Computed values

Compound, Case, Functional, Remark, Initial-state O 1s binding-energy shift (relative to its element's mean in the defect-free film) [eV], Initial-state O 1s binding-energy shift (relative to the same atom without the defect) [eV]
"gallium zinc oxide (amorphous, 1 Ga per 5 Zn)", "O atom (bonded to 4 Zn; 2.82 Å from the defect) at interstitial H (charge -1; as H on metal; nearest metals Zn at 1.6 Å, Zn at 1.8 Å, Zn at 3.0 Å, Zn at 3.0 Å and Zn at 3.2 Å)", r²SCAN, "not checked against measurements; a learned potential made the glass; usually not the lowest form at this charge; without the cell's charged background, about 0.2 eV higher per unit of positive charge; with the core hole its sign may differ", 0.05, -0.28
"InGaZnO₄ (amorphous, quench rate = 3 K/ps)", "O atom (bonded to 1 In, 1 Ga and 1 Zn; 3.19 Å from the defect) at an O vacancy with one H 2.9 Å away (charge -1; as H on metal; the missing O was bonded to 3 In; the metals nearest to the vacant site are In at 1.9 Å, In at 1.9 Å, In at 2.0 Å, Zn at 2.9 Å and Ga at 3.5 Å)", r²SCAN, "not checked against measurements; a learned potential made the glass; metals trap two of the electrons, and in HSE06 such forms are almost never as stable as charge +1; includes a lasting rearrangement of the glass; without the cell's charged background, about 0.2 eV higher per unit of positive charge; with the core hole its sign may differ", -0.27, 0.09
a-InGaZnO (In:Ga:Zn = 3:2:1), "O atom (bonded to 1 In, 1 Ga and 2 Zn; 2.68 Å from the defect) at an O vacancy holding one H (charge +1; as H on metal; the missing O was bonded to 1 In, 1 Ga and 2 Zn; nearest metals In at 2.0 Å, Zn at 2.1 Å, Zn at 2.3 Å, Ga at 2.5 Å and In at 3.6 Å)", r²SCAN, "not checked against measurements; a learned potential made the glass; includes a lasting rearrangement of the glass; without the cell's charged background, about 0.2 eV higher per unit of positive charge; with the core hole its sign may differ", 0.88, 0.34
a-InGaZnO (In:Ga:Zn = 2:1:2), "O atom (neighbours Ga at 1.84 Å (which has 4 O), Zn at 1.87 Å (3 O), Zn at 1.91 Å (4 O); 3.33 Å from the defect) at an O vacancy (charge 0; the missing O was bonded to 2 In and 1 Zn; nearest metals In at 1.9 Å, Zn at 2.3 Å, Zn at 2.6 Å, In at 2.7 Å and Zn at 3.2 Å)", r²SCAN, not checked against measurements; a learned potential made the glass; it may ionize in a larger cell; with the core hole its sign may differ, -0.44, -0.82
amorphous In-Ga-Zn oxide (In:Ga:Zn = 1:4:1), "O atom (bonded to 3 Ga; 2.87 Å from the defect) at an O vacancy (charge 0; the missing O was bonded to 3 Ga; nearest metals Ga at 1.4 Å, Ga at 1.7 Å, Ga at 2.0 Å, Ga at 3.3 Å and Ga at 3.7 Å)", r²SCAN, not checked against measurements; a learned potential made the glass; includes a lasting rearrangement of the glass; with the core hole its sign may differ, 0.35, 0.25
a-Ga₂O₃, "O atom (bonded to 3 Ga; 2.90 Å from the defect) at an O vacancy (charge 0; the missing O was bonded to 3 Ga; nearest metals Ga at 1.4 Å, Ga at 1.7 Å, Ga at 2.5 Å, Ga at 3.3 Å and Ga at 3.4 Å)", r²SCAN, not checked against measurements; a learned potential made the glass; with the core hole its sign may differ, 0.37, -0.08
amorphous In-Zn oxide (In:Zn = 1:5), "O atom (bonded to 4 Zn; 3.88 Å from the defect) at interstitial H (charge +1; as a hydroxyl; nearest metals Zn at 2.3 Å, Zn at 2.3 Å, Zn at 2.6 Å, Zn at 2.6 Å and Zn at 2.7 Å)", r²SCAN, "not checked against measurements; a learned potential made the glass; without the cell's charged background, about 0.2 eV higher per unit of positive charge; with the core hole its sign may differ", 0.08, 0.09
"indium zinc oxide (amorphous, 5 In per 1 Zn)", "O atom (bonded to 4 In; 3.91 Å from the defect) at an O vacancy holding two H (charge 0; as two H on metals; the missing O was bonded to 3 In; nearest metals In at 1.8 Å, In at 2.2 Å, In at 2.3 Å, In at 3.1 Å and In at 3.3 Å)", r²SCAN, not checked against measurements; a learned potential made the glass; includes a lasting rearrangement of the glass; with the core hole its sign may differ, 0.20, 0.01
a-InGaZnO (In:Ga:Zn = 2:3:1), "O atom (bonded to 1 In, 1 Ga and 1 Zn; 3.57 Å from the defect) at an O vacancy holding one H (charge +1; as H on metal; the missing O was bonded to 1 In, 2 Ga and 1 Zn; nearest metals Ga at 1.8 Å, Zn at 2.2 Å, In at 2.4 Å, Ga at 3.1 Å and Zn at 3.5 Å)", r²SCAN, "not checked against measurements; a learned potential made the glass; includes a lasting rearrangement of the glass; without the cell's charged background, about 0.2 eV higher per unit of positive charge; with the core hole its sign may differ", -0.54, -0.29
"indium gallium oxide (amorphous, 2 In per 1 Ga)", "O atom (bonded to 2 In and 1 Ga; 1.75 Å from the defect) at interstitial H (charge -1; as a hydroxyl; nearest metals In at 2.5 Å, In at 2.7 Å, In at 2.7 Å, In at 2.7 Å and In at 2.8 Å)", r²SCAN, "not checked against measurements; a learned potential made the glass; metals trap two of the electrons, and in HSE06 such forms are almost never as stable as charge +1; includes a lasting rearrangement of the glass; without the cell's charged background, about 0.2 eV higher per unit of positive charge; with the core hole its sign may differ", 0.03, 0.23
"indium zinc oxide (amorphous, 1 In per 3 Zn)", "O atom (bonded to 1 In and 3 Zn; 3.11 Å from the defect) at interstitial H (charge -1; as a hydroxyl; nearest metals Zn at 2.5 Å, Zn at 2.6 Å, Zn at 2.7 Å, Zn at 2.7 Å and Zn at 2.8 Å)", r²SCAN, "not checked against measurements; a learned potential made the glass; it may ionize in a larger cell; metals trap two of the electrons, and in HSE06 such forms are almost never as stable as charge +1; includes a lasting rearrangement of the glass; without the cell's charged background, about 0.2 eV higher per unit of positive charge; with the core hole its sign may differ", 0.23, -0.22
"indium gallium oxide (amorphous, 1 In per 5 Ga)", "O atom (bonded to 1 In and 2 Ga; 3.56 Å from the defect) (the lower in shift of 2 such) at an O vacancy holding one H (charge +1; as H on metal; the missing O was bonded to 3 Ga; nearest metals Ga at 1.8 Å, Ga at 1.9 Å, Ga at 2.2 Å, Ga at 3.6 Å and Ga at 3.8 Å)", r²SCAN, "not checked against measurements; a learned potential made the glass; without the cell's charged background, about 0.2 eV higher per unit of positive charge; with the core hole its sign may differ", -0.01, 0.04
a-InGaZnO (In:Ga:Zn = 2:1:1), "O atom (bonded to 2 In and 2 Ga; 3.11 Å from the defect) at an O vacancy (charge +2; the missing O was bonded to 2 In, 1 Ga and 1 Zn; nearest metals In at 2.1 Å, Ga at 2.4 Å, In at 2.7 Å, Zn at 2.7 Å and In at 3.5 Å)", r²SCAN, "not checked against measurements; a learned potential made the glass; without the cell's charged background, about 0.2 eV higher per unit of positive charge; with the core hole its sign may differ", 0.40, 0.08
"gallium zinc oxide (amorphous, 2 Ga per 1 Zn)", "O atom (bonded to 4 Ga; 2.84 Å from the defect) at an O vacancy with one H 3.5 Å away (charge -1; as H on metal; the missing O was bonded to 2 Ga and 1 Zn; the metals nearest to the vacant site are Ga at 1.3 Å, Ga at 1.8 Å, Zn at 2.1 Å, Ga at 3.2 Å and Ga at 3.5 Å)", r²SCAN, "not checked against measurements; a learned potential made the glass; metals trap two of the electrons; without the cell's charged background, about 0.2 eV higher per unit of positive charge; with the core hole its sign may differ", -0.56, -0.21
"indium gallium oxide (amorphous, 3 In per 1 Ga)", "O atom (bonded to 3 In and 1 Ga; 2.70 Å from the defect) at an O vacancy with one H 2.3 Å away (charge -1; as H on metal; the missing O was bonded to 4 In; the metals nearest to the vacant site are Ga at 1.6 Å, In at 2.2 Å, In at 2.3 Å, In at 2.6 Å and In at 3.7 Å)", r²SCAN, "not checked against measurements; a learned potential made the glass; it may ionize in a larger cell; metals trap two of the electrons, and in HSE06 such forms are almost never as stable as charge +1; without the cell's charged background, about 0.2 eV higher per unit of positive charge; with the core hole its sign may differ", 0.12, 0.00
"gallium zinc oxide (amorphous, 5 Ga per 1 Zn)", "O atom (neighbours Ga at 1.85 Å (which has 4 O), Ga at 1.90 Å (4 O), Ga at 1.91 Å (5 O); 2.31 Å from the defect) at an O vacancy with one H 2.1 Å away (charge -1; as H on metal; the missing O was bonded to 3 Ga; the metals nearest to the vacant site are Ga at 1.5 Å, Ga at 1.7 Å, Ga at 2.5 Å, Ga at 3.5 Å and Zn at 3.5 Å)", r²SCAN, "not checked against measurements; a learned potential made the glass; metals trap two of the electrons; without the cell's charged background, about 0.2 eV higher per unit of positive charge; with the core hole its sign may differ", -0.53, -0.80
amorphous In-Ga-Zn oxide (In:Ga:Zn = 1:1:2), "O atom (bonded to 2 In and 1 Zn; 2.81 Å from the defect) at an O vacancy holding two H (charge 0; as two H on metals; the missing O was bonded to 1 Ga and 2 Zn; nearest metals Ga at 1.9 Å, Zn at 1.9 Å, Zn at 2.1 Å, Zn at 3.1 Å and Ga at 3.3 Å)", r²SCAN, not checked against measurements; a learned potential made the glass; with the core hole its sign may differ, -0.77, 0.01
a-InGaZnO (In:Ga:Zn = 4:1:1), "O atom (bonded to 2 In and 1 Ga; 3.38 Å from the defect) at an O vacancy (charge +2; the missing O was bonded to 2 In and 1 Zn; nearest metals Zn at 1.9 Å, In at 1.9 Å, In at 2.3 Å, In at 3.1 Å and In at 3.2 Å)", r²SCAN, "not checked against measurements; a learned potential made the glass; without the cell's charged background, about 0.2 eV higher per unit of positive charge; with the core hole its sign may differ", -0.10, -0.27
a-InGaZnO (In:Ga:Zn = 1:2:1), "O atom (bonded to 2 In, 1 Ga and 1 Zn; 2.60 Å from the defect) at an O vacancy holding two H (charge +2; as one H on metal and a hydroxyl; the missing O was bonded to 2 Ga and 1 Zn; nearest metals Ga at 1.7 Å, Zn at 2.1 Å, Ga at 2.9 Å, Ga at 3.1 Å and Zn at 3.3 Å)", r²SCAN, "not checked against measurements; a learned potential made the glass; includes a lasting rearrangement of the glass; without the cell's charged background, about 0.2 eV higher per unit of positive charge; with the core hole its sign may differ", -0.39, -0.33
"gallium zinc oxide (amorphous, 1 Ga per 2 Zn)", "O atom (bonded to 2 Ga and 1 Zn; 2.81 Å from the defect) at an O vacancy (charge +2; the missing O was bonded to 1 Ga and 3 Zn; nearest metals Zn at 2.5 Å, Zn at 2.7 Å, Zn at 2.8 Å, Zn at 2.9 Å and Ga at 3.0 Å)", r²SCAN, "not checked against measurements; a learned potential made the glass; includes a lasting rearrangement of the glass; without the cell's charged background, about 0.2 eV higher per unit of positive charge; with the core hole its sign may differ", -0.40, -0.19
amorphous In-Ga-Zn oxide (In:Ga:Zn = 5:1:3), "O atom (bonded to 1 Ga and 3 Zn; 3.90 Å from the defect) at an O vacancy (charge 0; the missing O was bonded to 2 In, 1 Ga and 1 Zn; nearest metals In at 1.7 Å, In at 1.9 Å, Zn at 2.6 Å, Ga at 3.2 Å and Ga at 3.3 Å)", r²SCAN, not checked against measurements; a learned potential made the glass; with the core hole its sign may differ, 0.36, 0.02
"gallium zinc oxide (amorphous, 1 Ga per 1 Zn)", "O atom (bonded to 2 Ga and 2 Zn; 2.64 Å from the defect) at an O vacancy holding one H (charge -1; as H on metal; the missing O was bonded to 2 Ga and 1 Zn; nearest metals Ga at 1.8 Å, Ga at 1.8 Å, Zn at 2.4 Å, Zn at 3.0 Å and Zn at 3.3 Å)", r²SCAN, "not checked against measurements; a learned potential made the glass; metals trap two of the electrons; without the cell's charged background, about 0.2 eV higher per unit of positive charge; with the core hole its sign may differ", -0.34, -0.14
"indium gallium oxide (amorphous, 1 In per 1 Ga)", "O atom (bonded to 1 In and 2 Ga; 3.66 Å from the defect) at interstitial H (charge -1; as H on metal; nearest metals Ga at 1.7 Å, In at 1.9 Å, Ga at 2.9 Å, Ga at 3.0 Å and In at 3.5 Å)", r²SCAN, "not checked against measurements; a learned potential made the glass; usually not the lowest form at this charge; without the cell's charged background, about 0.2 eV higher per unit of positive charge; with the core hole its sign may differ", -0.32, -0.34
amorphous In-Zn oxide (In:Zn = 2:1), "O atom (bonded to 4 In; 3.53 Å from the defect) at an O vacancy (charge +2; the missing O was bonded to 2 In and 2 Zn; nearest metals Zn at 2.0 Å, In at 2.2 Å, Zn at 2.3 Å, In at 2.4 Å and In at 3.6 Å)", r²SCAN, "not checked against measurements; a learned potential made the glass; includes a lasting rearrangement of the glass; without the cell's charged background, about 0.2 eV higher per unit of positive charge; with the core hole its sign may differ", 0.30, -0.06